## amorphous InGaZnO4 of low density (4.75 g/cm³), O atom (bonded to 2 In and 1 Zn at 1.87 to 2.10 Å), defect-free, quenched sample 4
r²SCAN with semicore states results
remark: such values missed their lab check; a learned potential made the glass
electric quadrupole coupling constant C_Q of the O-17 nucleus: 5.00 MHz

## amorphous In-Ga-Zn-O (In:Ga:Zn = 1:3:2), O atom (bonded to 1 In, 1 Ga and 2 Zn; 2.79 Å from the defect) at an O vacancy holding one H (charge -1; as H on metal; the missing O was bonded to 1 In, 1 Ga and 1 Zn; nearest metals Zn at 1.5 Å, Ga at 1.6 Å, In at 2.4 Å, Ga at 3.1 Å and Zn at 3.3 Å)
LAK on r²SCAN geometries results
remark: such values missed their lab check; a learned potential made the glass; the structure isn't a minimum in HSE06; metals trap two of the electrons, and in HSE06 such forms are almost never as stable as charge +1
electric quadrupole coupling constant C_Q of the O-17 nucleus: 1.51 MHz

## amorphous In-Ga-Zn-O (In:Ga:Zn = 4:2:3), O atom (bonded to 2 In, 1 Ga and 1 Zn at 1.88 to 2.31 Å), sample 3, generated by quenching, no defect introduced
r²SCAN with semicore states results
remark: such values missed their lab check; a learned potential made the glass
electric quadrupole coupling constant C_Q of the O-17 nucleus: 2.53 MHz

## amorphous In-Ga-Zn-O (In:Ga:Zn = 3:1:2), O atom (bonded to 1 In, 1 Ga and 1 Zn; 3.26 Å from the defect) at an O vacancy holding one H (charge +1; as H on metal; the missing O was bonded to 3 In; nearest metals In at 2.1 Å, In at 2.2 Å, In at 2.6 Å, Zn at 3.3 Å and Zn at 3.5 Å)
HSE06 on r²SCAN geometries results
remark: such values missed their lab check; a learned potential made the glass
electric quadrupole coupling constant C_Q of the O-17 nucleus: 5.24 MHz